DFT results

| crystal | symmetry | method | result | lab value |
|---|---|---|---|---|
| SrFe2(P2O7)2 | P-1 | r2SCAN+U | density 3.52 g/cm³; energy above competing phases -20 meV/atom | - |
| calcite-type cobaltous carbonate | - | DFT-r2SCAN | density 4.27 g/cm³; energy above competing phases -67 meV/atom; cohesive energy 5.53 eV/atom | density = 4.13 g/cm³ (given as relative density) |
| Sc2GeSe | R-3m | DFT-r2SCAN | density 4.80 g/cm³; energy above competing phases 1 meV/atom; cohesive energy 5.04 eV/atom; states at Fermi level 0.15 per eV per atom | - |
| Zr2NiP2 | P63/mmc | DFT-r2SCAN | density 6.27 g/cm³; energy above competing phases -45 meV/atom; cohesive energy 5.98 eV/atom; states at Fermi level 0.15 per eV per atom | - |
| ThMg2Si2 | P4/mmm | DFT-r2SCAN | density 5.41 g/cm³; energy above competing phases -19 meV/atom; cohesive energy 4.19 eV/atom; states at Fermi level 0.36 per eV per atom | - |
| SrLaMgTaO6 | Pc | DFT-r2SCAN | density 6.90 g/cm³; energy above competing phases -10 meV/atom; cohesive energy 6.65 eV/atom | - |
| hafnium oxysulfide | P213 | DFT-r2SCAN | density 8.21 g/cm³; energy above competing phases -4 meV/atom; cohesive energy 6.86 eV/atom | - |
| ZnW2O6 | Pmn21 | r2SCAN+U | density 8.41 g/cm³; energy above competing phases 115 meV/atom | - |